Simulation summary

Task: estimate the r2SCAN+rVV10 shifted to the HSE06 gap result for CeTe2Br2 in C2/m.
Answer: calculated absorption edge offset above E_g 0.12 eV, E_onset (direct absorption, α = 10/μm) 0.81 eV, linear absorption coefficient (direct transitions, 589 nm) 15 per μm and maximum theoretical PV efficiency for a 0.5-micrometer-thick absorber (direct absorption only) 10.7 %

Q: What does DFT-r2SCAN give for Ni2Sc3B2N3 in I4/mmm?
A: The bulk modulus B is 215 GPa.

Q: What does DFT-r2SCAN give for MoFe14Ge in Cmmm?
A: The formation energy is 0.02 eV per atom.

Task: estimate the r2SCAN+rVV10 result for K6Si2OS6 in P21/c.
Answer: electron effective mass along a direction 8° from [10−1] 0.37 m_e, m_e* along b 0.40 m_e and electron effective mass along a direction 6° from [101] 0.48 m_e

Task: estimate the DFT-r2SCAN result for YMgAg6 in C2/m.
Answer: mean atoms-in-molecules (AIM) charge on Y 1.71 e, mean atoms-in-molecules (AIM) charge on Mg 1.57 e and mean atoms-in-molecules (AIM) charge on Ag -0.55 e

Q: What does r2SCAN shifted to the HSE06 gap give for SrRhF5 in C2/c?
A: The static index of refraction (electronic only) is 1.58, the ε_inf is 2.50, the refractive index at 589 nm is 1.61, the static electronic birefringence is 0.100, the birefringence at a wavelength of 589 nm is 0.149 and the reciprocal dispersive power is 21.

Q: What does DFT-r2SCAN give for SrPdGe3 in I4mm?
A: The atomic volume is 20.7 A^3/atom.

Task: estimate the DFT-r2SCAN result for CeCuAl in P-62m.
Answer: per-atom electron population of the occupied Ce(5d) states 2.5, centroid of the occupied Ce 5d PDOS (E_F = 0) -2.15 eV, per-atom electron population of the occupied Ce(4f) states 1.1, centroid of the occupied Ce 4f PDOS (E_F = 0) -0.31 eV, per-atom electron population of the occupied Cu(3d) states 9.6 and centroid of the occupied Cu 3d PDOS (E_F = 0) -3.54 eV